Simulation summary

| crystal | system | method | remark | result |
|---|---|---|---|---|
| clean anatase TiO2(101) surface | etch step COF2(g) → COF (on 1 O and 1 Ti) + F (on 1 Ti) (COF2 breaking its C-F bond), 1.16 nm² slab model | HSE06-D3(BJ)//r2SCAN+rVV10 | not checked against measurements; the path starts from an adduct; the saddle covers only a later part of the step; the saddle covers only part of the step | ΔE‡_rev 1.42 eV |
| Ge(100)-(2×1), with one H on each dimer atom | etch step (*Ge)GeF3 + HF(g) + H2O(g) → *GeH + GeF4(g) + H2O(g) (HF breaking the last Ge-Ge back bond, with H2O as the proton's relay; once the site has reacted with 2 HF), 1.28 nm² cell | HSE06-D3(BJ)//r2SCAN+rVV10 with a ωB97M-V cluster correction | r2SCAN+rVV10 missed its lab check on barriers; may include the relief of strain in an etched pit | backward barrier from the surface-bound products 1.39 eV |
| (0001) surface of β-Si3N4 terminated by NH2 (6.0 nm⁻²) and NH (6.0 nm⁻²) | etch step (*N)2(*NH)Zr(NH2) + HCl(g) → (*N)2(*NH)ZrCl + NH3(g) (HCl replacing NH2; Zr in place of the reacting Si atom; the site also has a dative bond to *NH), 1.50 nm² slab model | RPBE//r2SCAN+rVV10 | r2SCAN+rVV10 missed its lab check on barriers; a barrierless path may exist; a higher saddle may lie on the way; the saddle covers only a later part of the step; the saddle covers only part of the step; the saddle may be that of another motion | backward barrier from the surface-bound products 0.40 eV |
| hydrogen-covered Si0.75Ge0.25 (001) surface with 2×1 periodicity, apart from the reaction site, with in-plane lattice constrained to silicon (ε = −1.0%) | reaction Ge2H6(g) → GeH3* + GeH3* (dissociative adsorption; GeH3 goes to the Ge atom and GeH3 to the Si atom) at the two atoms of one dimer (bare Si and bare Ge), lateral cell area of 2.36 nm² | HSE06-D3(BJ)//r2SCAN+rVV10 | r2SCAN+rVV10 missed its lab check on barriers; one random arrangement of the alloy; other bonds change too; the product isn't quite the equation's | backward reaction barrier 1.32 eV |